Simulation summary

Crystal	Space group	Case	Method	Onset of strong absorption (10 per μm) [eV]	Reflectance at 589 nm [%]	Refractive index at 589 nm	Extinction coefficient at 589 nm	Refractive index at 193 nm	Extinction coefficient at 193 nm	experiment
N	C2221	at 1.5 GPa	MS1	8.567	3.416	1.453	0.000	1.604	0.000	N2 (solid) at ambient pressure: refractive index 1.22 (4 K)